Computed values

## HfRhAl (Pnma, #62)
r2SCAN results
absorptive part of the interband relative permittivity at 0.5 eV: 32
absorptive part of the interband relative permittivity at 0.75 eV: 31
absorptive part of the interband relative permittivity at 1 eV: 34
absorptive part of the interband relative permittivity at 1.25 eV: 29
absorptive part of the interband relative permittivity at 1.5 eV: 32
absorptive part of the interband relative permittivity at 2 eV: 21

## Nb10Ge6P (P-31m, #162)
r2SCAN results
absorptive part of the interband relative permittivity at 3 eV: 16
absorptive part of the interband relative permittivity at 5 eV: 14

## Y4AuC2Sb (P-6m2, #187)
r2SCAN results
absorptive part of the interband relative permittivity at 3 eV: 8.4
absorptive part of the interband relative permittivity at 5 eV: 6.1

## Cu4AuZn (P6/mmm, #191)
r2SCAN results
absorptive part of the interband relative permittivity at 3 eV: 7.6
absorptive part of the interband relative permittivity at 5 eV: 5.3